Relaxed structures from a DFT study of In on Si's site at the Frank partial of vacancy type in Si (Fd-3m)

They can include metastable forms and reference structures, such as a clean host or a free molecule. Learned potentials proposed many of the starting structures, and made any amorphous part.

The defect in the dipole's cell (InSi615, net moment 1 μB), relaxed in r2SCAN:
616
Lattice="21.269 -20.057 -2.2998 19.0102 20.057 1.6686 0 0 15.3992" pbc="T T T"
Si 31.863 -7.066 -0.554
Si 34.031 -6.041 -0.577
Si 34.027 -3.641 -0.59
Si 29.581 -3.127 -0.592
Si 36.268 -2.787 -0.607
Si 22.999 -13.385 -0.36
Si 23.029 -11.033 -0.365
Si 29.717 -10.603 -0.448
Si 25.257 -10.161 -0.395
Si 25.289 -7.802 -0.397
Si 20.736 -7.299 -0.359
Si 27.479 -6.798 -0.435
Si 20.726 -4.993 -0.356
Si 27.508 -4.419 -0.427
Si 22.925 -4.219 -0.367
Si 18.6 -1.136 -0.372
Si 18.436 -17.276 -0.332
Si 20.711 -16.524 -0.342
Si 20.742 -14.174 -0.338
Si 16.188 -13.316 -0.299
Si 16.201 -10.955 -0.293
Si 18.483 -10.34 -0.328
Si 18.497 -8.022 -0.337
Si 14.02 -6.879 -0.293
Si 14.037 -4.546 -0.33
Si 16.343 -4.169 -0.346
Si 22.744 -1.941 -0.308
Si 24.85 -1.12 -0.251
Si 11.762 -9.712 -0.193
Si 11.73 -7.325 -0.163
Si 24.775 1.148 -0.175
Si 7.36 -6.053 -0.083
Si 27.032 1.452 -0.076
Si 7.393 -3.636 -0.041
Si 9.663 -2.887 -0.047
Si 2.819 -0.382 0.047
Si 7.316 0.438 0.133
Si 9.551 -0.349 0.243
Si 30.608 0.504 0.97
Si 32.848 -0.407 1.237
Si 30.707 -3.919 1.343
Si 32.87 -2.859 1.333
Si 13.182 -1.368 1.274
Si 39.697 -0.38 1.311
Si 37.446 0.396 1.292
Si 30.61 2.97 1.348
Si 30.719 -6.342 1.367
Si 15.46 -1.139 1.43
Si 32.889 3.672 1.369
Si 32.923 6.087 1.411
Si 26.371 -13.26 1.537
Si 26.397 -10.886 1.524
Si 28.578 -9.89 1.483
Si 28.61 -7.504 1.477
Si 24.126 -7.137 1.536
Si 24.126 -4.807 1.547
Si 26.319 -3.858 1.521
Si 15.435 1.126 1.528
Si 28.556 7.359 1.49
Si 28.524 9.745 1.52
Si 21.862 -17.288 1.579
Si 24.121 -16.491 1.571
Si 17.32 -14.121 1.617
Si 24.143 -14.128 1.562
Si 19.598 -13.422 1.591
Si 19.625 -11.082 1.591
Si 21.879 -10.315 1.564
Si 15.113 -10.09 1.641
Si 21.899 -7.982 1.561
Si 15.109 -7.747 1.626
Si 17.399 -7.24 1.591
Si 17.42 -4.942 1.58
Si 19.639 -4.225 1.573
Si 12.967 -3.655 1.594
Si 19.614 -1.92 1.563
Si 21.759 -1.15 1.62
Si 17.542 1.949 1.601
Si 26.257 4.572 1.645
Si 26.269 6.907 1.612
Si 21.802 10.357 1.649
Si 24.083 10.979 1.615
Si 24.096 13.341 1.626
Si 12.839 -10.639 1.715
Si 26.096 -1.56 1.657
Si 21.712 1.151 1.676
Si 17.361 4.227 1.677
Si 23.953 4.186 1.652
Si 12.777 4.419 1.738
Si 19.561 5.005 1.665
Si 19.55 7.312 1.674
Si 14.993 7.808 1.715
Si 21.789 8.039 1.652
Si 15.023 10.169 1.719
Si 17.251 11.044 1.688
Si 17.279 13.396 1.688
Si 19.535 14.187 1.665
Si 19.562 16.537 1.674
Si 21.836 17.291 1.664
Si 8.415 -6.996 1.825
Si 10.659 -6.368 1.788
Si 10.663 -3.95 1.836
Si 27.659 0.217 1.818
Si 23.858 1.914 1.768
Si 12.804 6.797 1.755
Si 10.569 10.589 1.768
Si 3.977 -3.552 1.913
Si 6.248 -2.803 1.901
Si 3.997 2.799 1.946
Si 10.695 3.144 1.933
Si 6.232 3.658 1.936
Si 6.243 6.052 1.91
Si 8.422 7.051 1.877
Si 6.197 -0.39 2.031
Si 3.959 0.406 1.982
Si 10.568 0.679 2.224
In 29.768 -0.759 3.13
Si 12.608 -0.119 3.142
Si 36.271 -2.784 3.236
Si 36.292 -0.39 3.197
Si 34.045 0.411 3.165
Si 31.859 -7.058 3.302
Si 34.03 -6.04 3.27
Si 34.034 -3.64 3.251
Si 29.535 -3.347 3.308
Si 34.021 2.828 3.284
Si 36.297 3.57 3.268
Si 29.716 -10.599 3.405
Si 27.456 -6.853 3.419
Si 27.457 -4.502 3.437
Si 16.456 -1.901 3.375
Si 14.225 1.583 3.447
Si 29.637 3.987 3.353
Si 29.632 6.403 3.392
Si 31.875 7.031 3.355
Si 18.438 -17.277 3.517
Si 20.712 -16.526 3.507
Si 20.741 -14.177 3.512
Si 22.996 -13.391 3.49
Si 23.023 -11.042 3.485
Si 18.488 -10.334 3.522
Si 25.249 -10.18 3.456
Si 18.503 -8.017 3.513
Si 25.272 -7.829 3.456
Si 20.742 -7.294 3.492
Si 20.735 -4.987 3.494
Si 14.037 -4.546 3.52
Si 16.343 -4.17 3.504
Si 22.938 -4.214 3.484
Si 22.786 -1.933 3.539
Si 18.599 -1.136 3.476
Si 18.549 1.163 3.529
Si 25.179 7.773 3.541
Si 25.175 10.118 3.532
Si 27.448 10.674 3.462
Si 16.199 -13.308 3.553
Si 16.208 -10.949 3.558
Si 14.02 -6.88 3.557
Si 24.906 -1.122 3.599
Si 20.692 1.935 3.587
Si 27.339 3.666 3.566
Si 13.976 3.867 3.638
Si 20.657 4.241 3.585
Si 16.164 4.821 3.612
Si 22.875 4.959 3.577
Si 16.16 7.148 3.631
Si 22.891 7.258 3.572
Si 18.387 7.996 3.604
Si 18.404 10.328 3.607
Si 13.881 10.889 3.649
Si 20.657 11.099 3.579
Si 13.904 13.268 3.643
Si 20.682 13.438 3.584
Si 16.132 14.139 3.616
Si 22.96 14.141 3.559
Si 16.15 16.503 3.613
Si 18.41 17.3 3.601
Si 11.762 -9.712 3.657
Si 11.731 -7.325 3.688
Si 24.907 1.141 3.687
Si 11.668 7.491 3.692
Si 11.704 9.88 3.689
Si 7.359 -6.053 3.766
Si 7.393 -3.635 3.808
Si 9.662 -2.887 3.802
Si 27.206 1.354 3.826
Si 9.562 6.321 3.802
Si 2.819 -0.382 3.895
Si 0.571 0.392 3.873
Si 7.368 2.874 3.864
Si 9.55 3.891 3.851
Si 7.313 0.438 3.981
Si 9.549 -0.348 4.091
Si 13.181 -1.368 5.123
Si 33.038 -0.412 5.131
Si 37.448 0.395 5.136
Si 30.876 0.481 5.114
Si 30.746 -3.955 5.215
Si 32.906 -2.862 5.181
Si 39.698 -0.378 5.155
Si 32.913 3.687 5.235
Si 28.58 -9.891 5.341
Si 28.615 -7.506 5.337
Si 30.737 -6.364 5.255
Si 15.459 -1.138 5.278
Si 30.652 2.965 5.267
Si 32.938 6.097 5.265
Si 28.559 7.358 5.339
Si 21.863 -17.288 5.43
Si 24.121 -16.491 5.421
Si 24.143 -14.128 5.413
Si 19.602 -13.42 5.443
Si 26.372 -13.261 5.389
Si 19.626 -11.082 5.443
Si 26.398 -10.886 5.378
Si 21.879 -10.317 5.416
Si 21.896 -7.984 5.414
Si 17.4 -7.24 5.441
Si 24.122 -7.143 5.39
Si 17.421 -4.942 5.429
Si 24.117 -4.816 5.407
Si 19.64 -4.225 5.422
Si 26.306 -3.876 5.388
Si 12.966 -3.655 5.443
Si 19.622 -1.919 5.405
Si 15.433 1.127 5.376
Si 17.541 1.949 5.447
Si 28.524 9.745 5.369
Si 17.326 -14.119 5.47
Si 15.114 -10.09 5.491
Si 15.11 -7.747 5.476
Si 26.094 -1.581 5.541
Si 21.769 -1.151 5.458
Si 21.731 1.15 5.506
Si 17.36 4.228 5.525
Si 23.956 4.182 5.497
Si 26.26 4.562 5.485
Si 19.561 5.006 5.512
Si 26.272 6.899 5.455
Si 19.549 7.312 5.523
Si 21.788 8.039 5.5
Si 21.802 10.358 5.498
Si 17.251 11.044 5.536
Si 24.083 10.98 5.464
Si 24.095 13.342 5.475
Si 17.279 13.396 5.536
Si 19.535 14.187 5.514
Si 19.562 16.538 5.522
Si 21.836 17.292 5.513
Si 12.84 -10.639 5.565
Si 10.659 -6.368 5.637
Si 23.883 1.908 5.592
Si 12.775 4.42 5.588
Si 12.803 6.797 5.604
Si 14.992 7.808 5.563
Si 15.023 10.168 5.567
Si 10.567 10.595 5.621
Si 8.414 -6.996 5.674
Si 10.662 -3.95 5.686
Si 6.248 -2.802 5.75
Si 8.421 7.053 5.729
Si 3.977 -3.551 5.761
Si 3.959 0.407 5.832
Si 3.996 2.8 5.796
Si 10.694 3.144 5.782
Si 6.232 3.659 5.786
Si 6.242 6.053 5.761
Si 6.197 -0.389 5.88
Si 27.718 0.119 5.854
Si 10.566 0.679 6.072
Si 29.739 -0.655 6.836
Si 12.606 -0.12 6.99
Si 34.041 -6.051 7.123
Si 34.048 -3.653 7.101
Si 29.603 -3.143 7.103
Si 36.286 -2.789 7.091
Si 36.362 -0.396 7.079
Si 34.148 0.41 7.053
Si 34.048 2.826 7.141
Si 36.312 3.574 7.123
Si 31.875 -7.082 7.17
Si 16.46 -1.9 7.221
Si 29.629 4.003 7.21
Si 29.627 6.414 7.247
Si 31.874 7.031 7.206
Si 23.002 -13.383 7.342
Si 23.031 -11.032 7.336
Si 29.718 -10.605 7.259
Si 25.259 -10.161 7.307
Si 25.291 -7.802 7.307
Si 20.736 -7.299 7.343
Si 27.482 -6.798 7.27
Si 20.726 -4.992 7.346
Si 27.516 -4.419 7.285
Si 22.925 -4.218 7.338
Si 18.603 -1.136 7.319
Si 14.222 1.583 7.294
Si 27.447 10.674 7.311
Si 18.449 -17.275 7.372
Si 20.719 -16.522 7.36
Si 20.747 -14.172 7.363
Si 16.189 -13.32 7.402
Si 16.201 -10.958 7.408
Si 18.483 -10.341 7.372
Si 18.497 -8.022 7.364
Si 14.02 -6.879 7.406
Si 14.037 -4.545 7.369
Si 16.343 -4.169 7.353
Si 22.762 -1.937 7.393
Si 18.558 1.164 7.369
Si 20.704 1.934 7.421
Si 27.326 3.678 7.415
Si 20.656 4.24 7.431
Si 22.873 4.958 7.421
Si 22.891 7.257 7.418
Si 25.18 7.77 7.384
Si 25.175 10.116 7.378
Si 20.657 11.1 7.427
Si 20.682 13.438 7.433
Si 22.959 14.143 7.407
Si 18.411 17.301 7.45
Si 11.761 -9.711 7.507
Si 11.73 -7.324 7.537
Si 24.872 -1.118 7.455
Si 13.975 3.868 7.487
Si 16.164 4.821 7.46
Si 16.159 7.148 7.479
Si 11.669 7.49 7.542
Si 18.386 7.996 7.452
Si 11.705 9.88 7.54
Si 18.403 10.329 7.455
Si 13.881 10.888 7.498
Si 13.906 13.266 7.489
Si 16.134 14.139 7.464
Si 16.152 16.503 7.459
Si 7.358 -6.051 7.615
Si 24.846 1.149 7.554
Si 7.392 -3.634 7.657
Si 9.662 -2.886 7.652
Si 2.819 -0.381 7.744
Si 0.571 0.392 7.722
Si 27.123 1.385 7.709
Si 7.368 2.874 7.714
Si 9.55 3.891 7.701
Si 9.562 6.321 7.652
Si 7.313 0.438 7.832
Si 9.549 -0.348 7.942
Si 30.736 0.361 8.807
Si 32.976 -0.423 8.918
Si 30.738 -3.889 9.037
Si 32.916 -2.863 9.024
Si 13.182 -1.367 8.972
Si 39.722 -0.38 9.021
Si 37.486 0.397 9.008
Si 30.724 -6.324 9.08
Si 15.461 -1.138 9.125
Si 30.624 2.91 9.081
Si 32.893 3.659 9.076
Si 32.924 6.078 9.113
Si 26.373 -13.257 9.239
Si 26.4 -10.881 9.227
Si 28.58 -9.882 9.188
Si 28.618 -7.493 9.182
Si 24.124 -7.138 9.238
Si 26.312 -3.861 9.227
Si 15.435 1.127 9.219
Si 28.553 7.364 9.19
Si 28.522 9.749 9.22
Si 21.867 -17.287 9.283
Si 24.124 -16.489 9.273
Si 17.322 -14.123 9.319
Si 24.145 -14.126 9.263
Si 19.599 -13.422 9.292
Si 19.625 -11.083 9.292
Si 21.879 -10.316 9.265
Si 15.11 -10.094 9.34
Si 21.897 -7.983 9.263
Si 15.107 -7.75 9.326
Si 17.396 -7.242 9.291
Si 17.416 -4.944 9.279
Si 24.123 -4.811 9.251
Si 19.633 -4.227 9.273
Si 12.966 -3.654 9.292
Si 19.608 -1.921 9.256
Si 21.75 -1.149 9.311
Si 17.542 1.95 9.287
Si 23.946 4.188 9.348
Si 26.25 4.572 9.333
Si 26.266 6.906 9.305
Si 21.787 8.04 9.346
Si 21.801 10.359 9.345
Si 24.081 10.982 9.31
Si 24.094 13.343 9.323
Si 12.836 -10.644 9.414
Si 26.071 -1.572 9.389
Si 21.698 1.151 9.362
Si 17.359 4.228 9.373
Si 12.777 4.42 9.438
Si 19.559 5.006 9.359
Si 19.548 7.313 9.37
Si 14.993 7.808 9.414
Si 15.024 10.168 9.417
Si 17.252 11.043 9.386
Si 17.28 13.396 9.386
Si 19.535 14.187 9.363
Si 19.563 16.538 9.372
Si 21.837 17.291 9.363
Si 8.413 -6.992 9.524
Si 10.658 -6.367 9.487
Si 10.663 -3.949 9.535
Si 23.839 1.917 9.452
Si 12.804 6.797 9.455
Si 10.574 10.579 9.482
Si 3.976 -3.552 9.613
Si 6.247 -2.802 9.6
Si 3.996 2.799 9.646
Si 10.695 3.144 9.632
Si 6.232 3.658 9.637
Si 6.243 6.051 9.612
Si 8.422 7.05 9.581
Si 6.195 -0.389 9.731
Si 27.687 0.133 9.693
Si 3.957 0.406 9.683
Si 10.57 0.679 9.923
Si 29.71 -0.67 10.653
Si 12.612 -0.118 10.84
Si 36.282 -2.788 10.938
Si 36.322 -0.393 10.908
Si 34.086 0.406 10.87
Si 31.862 -7.051 11.005
Si 34.038 -6.046 10.971
Si 34.048 -3.649 10.951
Si 29.589 -3.14 10.951
Si 34.034 2.821 10.985
Si 36.304 3.569 10.97
Si 29.621 3.982 11.037
Si 29.718 -10.599 11.106
Si 27.481 -6.795 11.117
Si 27.509 -4.416 11.129
Si 16.453 -1.901 11.072
Si 14.232 1.582 11.144
Si 29.624 6.401 11.087
Si 31.868 7.025 11.052
Si 18.439 -17.278 11.22
Si 20.714 -16.525 11.209
Si 20.743 -14.174 11.212
Si 22.999 -13.384 11.191
Si 23.03 -11.032 11.185
Si 18.481 -10.341 11.221
Si 25.258 -10.16 11.156
Si 18.496 -8.023 11.213
Si 25.291 -7.8 11.155
Si 20.735 -7.299 11.191
Si 20.726 -4.993 11.194
Si 14.035 -4.546 11.219
Si 16.34 -4.17 11.203
Si 22.926 -4.217 11.183
Si 22.747 -1.938 11.242
Si 18.594 -1.136 11.172
Si 18.534 1.164 11.22
Si 25.172 7.781 11.231
Si 25.171 10.124 11.227
Si 27.444 10.679 11.159
Si 16.186 -13.321 11.251
Si 16.199 -10.959 11.257
Si 14.019 -6.88 11.256
Si 24.853 -1.114 11.301
Si 20.672 1.938 11.272
Si 27.316 3.683 11.259
Si 13.978 3.866 11.337
Si 20.649 4.244 11.281
Si 16.166 4.82 11.31
Si 22.865 4.966 11.27
Si 16.161 7.147 11.33
Si 22.886 7.263 11.268
Si 18.388 7.995 11.303
Si 18.404 10.328 11.306
Si 20.658 11.098 11.278
Si 13.912 13.263 11.345
Si 20.682 13.438 11.283
Si 16.139 14.135 11.318
Si 22.959 14.141 11.258
Si 16.159 16.499 11.314
Si 18.417 17.299 11.303
Si 11.76 -9.711 11.355
Si 11.729 -7.324 11.386
Si 24.823 1.152 11.397
Si 11.671 7.485 11.397
Si 11.71 9.872 11.398
Si 13.885 10.885 11.351
Si 7.359 -6.052 11.466
Si 7.392 -3.635 11.508
Si 9.662 -2.886 11.502
Si 27.098 1.393 11.547
Si 9.563 6.319 11.504
Si 2.824 -0.382 11.602
Si 0.579 0.392 11.585
Si 7.368 2.873 11.565
Si 9.551 3.889 11.552
Si 7.314 0.437 11.681
Si 9.55 -0.349 11.791
Si 30.725 0.371 12.611
Si 13.183 -1.367 12.823
Si 32.957 -0.421 12.763
Si 30.72 -6.317 12.93
Si 30.728 -3.88 12.889
Si 32.908 -2.86 12.871
Si 39.694 -0.379 12.867
Si 37.441 0.394 12.853
Si 30.616 2.914 12.917
Si 32.886 3.659 12.922
Si 28.58 -9.881 13.035
Si 28.616 -7.491 13.029
Si 15.462 -1.138 12.979
Si 32.921 6.078 12.961
Si 28.549 7.367 13.029
Si 21.863 -17.287 13.131
Si 24.122 -16.49 13.121
Si 24.144 -14.126 13.112
Si 19.596 -13.424 13.141
Si 26.372 -13.257 13.087
Si 19.623 -11.085 13.141
Si 26.399 -10.88 13.075
Si 21.878 -10.316 13.114
Si 21.896 -7.984 13.111
Si 17.396 -7.242 13.14
Si 24.123 -7.139 13.085
Si 17.417 -4.945 13.128
Si 24.12 -4.811 13.098
Si 19.634 -4.227 13.121
Si 26.308 -3.859 13.074
Si 12.967 -3.654 13.143
Si 19.603 -1.922 13.107
Si 15.436 1.127 13.077
Si 17.544 1.949 13.15
Si 26.259 6.92 13.149
Si 28.521 9.751 13.065
Si 17.318 -14.125 13.167
Si 15.11 -10.092 13.189
Si 15.107 -7.749 13.175
Si 26.056 -1.571 13.229
Si 21.743 -1.149 13.163
Si 21.671 1.151 13.205
Si 17.36 4.228 13.226
Si 23.938 4.193 13.195
Si 26.238 4.592 13.169
Si 19.56 5.005 13.214
Si 19.549 7.312 13.223
Si 21.788 8.039 13.2
Si 21.801 10.358 13.198
Si 17.254 11.042 13.238
Si 24.082 10.98 13.164
Si 24.095 13.342 13.175
Si 17.282 13.395 13.239
Si 19.537 14.186 13.216
Si 19.563 16.536 13.226
Si 21.837 17.291 13.215
Si 12.837 -10.641 13.262
Si 10.659 -6.368 13.337
Si 23.804 1.923 13.285
Si 12.779 4.415 13.289
Si 12.808 6.791 13.306
Si 14.995 7.806 13.265
Si 15.026 10.167 13.27
Si 10.568 10.598 13.324
Si 8.414 -6.996 13.374
Si 10.663 -3.95 13.385
Si 8.422 7.054 13.429
Si 3.978 -3.553 13.463
Si 6.249 -2.803 13.451
Si 27.661 0.143 13.516
Si 3.964 0.407 13.536
Si 3.998 2.8 13.497
Si 10.696 3.142 13.482
Si 6.233 3.659 13.487
Si 6.244 6.054 13.461
Si 6.2 -0.39 13.582
Si 10.568 0.677 13.773
Si 29.686 -0.645 14.456
Si 12.609 -0.12 14.691
Si 34.034 0.403 14.739
Si 36.288 -0.393 14.768
Si 34.022 2.821 14.834
Si 36.296 3.566 14.818
Si 16.457 -1.9 14.926
Si 29.612 4.012 14.868
Si 29.619 6.419 14.928
Si 31.868 7.029 14.9
Si 14.226 1.581 14.997
Si 27.446 10.673 15.011
Si 18.55 1.164 15.08
Si 20.693 1.935 15.14
Si 27.307 3.728 15.094
Si 20.654 4.241 15.135
Si 22.871 4.961 15.128
Si 22.89 7.26 15.122
Si 25.178 7.774 15.09
Si 25.174 10.118 15.081
Si 20.658 11.098 15.13
Si 20.683 13.437 15.135
Si 22.96 14.141 15.109
Si 13.978 3.865 15.189
Si 16.165 4.82 15.162
Si 16.162 7.147 15.182
Si 11.67 7.488 15.24
Si 18.388 7.995 15.154
Si 11.707 9.877 15.238
Si 18.405 10.328 15.158
Si 13.882 10.889 15.2
Si 13.906 13.268 15.195
Si 16.134 14.139 15.167
Si 16.15 16.503 15.166
Si 18.41 17.3 15.154
Si 0.57 0.392 15.426
Si 7.369 2.873 15.414
Si 9.551 3.889 15.4
Si 9.564 6.319 15.351
